Computed values

At the r²SCAN with a full core hole level, an O atom (of a hydroxyl; neighbours Zn at 2.04 Å (which has 4 O), Zn at 2.05 Å (4 O), In at 2.24 Å (6 O); H at 0.970 Å; 0.97 Å from the defect) at interstitial H (charge +1; as a hydroxyl; nearest metals Zn at 2.5 Å, Zn at 2.5 Å, In at 2.8 Å, In at 2.9 Å and In at 3.1 Å) in amorphous ternary oxide containing indium and zinc in a mole ratio of 1 to 1 (remark: such values missed their lab check; a learned potential made the glass) shows a chemical shift of the O K absorption edge onset vs. the same atom with the defect absent of 2.14 eV and an O K-edge absorption centroid shift relative to the same atom without the defect of 1.21 eV.
At the PBE0-D3(BJ)//ωB97X-D3(BJ) level, the gas-phase dissociative electron attachment e⁻ + n-C3F7I → CF3CFCF2I + F⁻ (parent molecule: heptafluoro-1-iodopropane) (remark: not checked against measurements) shows a thermochemical threshold at 0 K of 1.47 eV.
At the r²SCAN+rVV10 level, the clean (100) surface of MgO following HF adsorption to a coverage of 0.7 molecules/nm² (lateral cell area of 1.41 nm²) (remark: from a provisional projection) shows an ICOHP(F-Mg), mean for added F bonded to 1 Mg of -1.32 eV and a mean BO(F–Mg) by ICOBI, added F bonded to 1 Mg of 0.12.
According to LAK on r²SCAN geometries, an O atom (bonded to 1 Ga and 2 Zn at 1.80 to 2.01 Å) in amorphous InGaZnO_x (In/Ga/Zn molar ratio 2/1/2) (quenched, defect-free, sample ID 3) (remark: such values missed their lab check; a learned potential made the glass; the sign means little, as η is near 1) has a C_Q(¹⁷O) of 3.05 MHz.
According to ωB97M(2)//PBE0-D3(BJ), the gas-phase reaction CH3F → CH2F + H has a BDE at 298 K of 422.6 kJ mol⁻¹.
At the r2SCAN level, Mg on an interstitial site at the Shockley partial with a 90° angle between Burgers vector and dislocation line in Si [#227] (Burgers vector 1/6⟨112⟩, line along ⟨110⟩, glide plane (111), core structure: glide set, with the double-period reconstruction, one defect per 15.4 Å of line) shows a dNN(Mg) at the dislocation core, q = +1 of 2.66 Å, a Löwdin charge on Mg at the dislocation core in charge state +1 of 1.43 e, a Hirshfeld μ(Mg), core site, charge state +1 of 0.13 μ_B, a separation between the most favourable binding site and the centre of the dislocation core in charge state +1 of 1.8 Å and a ΔV/V (Voronoi) of its most favorable site in the clean core (q = +1) of 3.4 %.
According to PBEsol, the coincidence interface of C54 TiSi2(001) with Si-terminated 3C-SiC(111) (surface meshes matched 3:7, azimuthal rotation 10.7°, epitaxial strains in SiC of 1.6% and 1%, Miller indices for a < b < c) (remark: the same calculation in r2SCAN missed its lab check; an idealized interface; its electronic or magnetic state is unsure) has an interfacial adhesion energy of 3.27 J/m2 and a separation energy of the interface, with interfacial atoms staying on their original sides of 3.36 J/m2.
At the HSE06//r²SCAN+rVV10 level, the removal of one surface atom as AlCl3(g) on hydroxylated α-Al₂O₃(0001) (15.3 nm⁻² bridging OH) with 10.2 nm⁻² of the OH exchanged for Cl (lateral cell area of 1.37 nm²) (remark: not checked against measurements; a rebuilt layer, which a real surface needn't reach; an upper bound) shows a minimum removal energy over the sites sampled, any ligands coming from the surface of 0.85 eV.